Simulation summary

[DD-r²SCANH with spin-orbit coupling] HgSeO2F (P-1): DD-r²SCANH direct–fundamental gap difference E_g,dir − E_g = 0.06 eV
[DD-r²SCANH with spin-orbit coupling] cubic IrLiS2 (Fd-3m, #227): DD-r²SCANH direct–fundamental gap difference E_g,dir − E_g = 0.00 eV
[DD-r²SCANH with spin-orbit coupling] Ba2ScSbO6 (Fm-3m): DD-r²SCANH direct–fundamental gap difference E_g,dir − E_g = 0.06 eV
[DD-r²SCANH with spin-orbit coupling] CuZn2GaTe4 (I-42m): DD-r²SCANH direct–fundamental gap difference E_g,dir − E_g = 0.00 eV